First-principles data

Within DFT-r2SCAN, Hg3OCl4 (P213) (remark: without LO-TO splitting) is found to have a highest zone-center phonon of 589 cm⁻¹.

trigonal Bi2Sr2Se5 (P-3m1, #164) was studied in r2SCAN+rVV10 (remark: without LO-TO splitting), where its highest zone-center phonon equals 195 cm⁻¹.

Within DFT-r2SCAN, Sr2GeS8O28 (P21/c) (remark: without LO-TO splitting) is found to have a highest zone-center phonon of 1436 cm⁻¹.

Within r2SCAN+rVV10, tetragonal MgGeSb2 (I-42d, #122) (remark: without LO-TO splitting) is found to have a highest zone-center phonon of 263 cm⁻¹.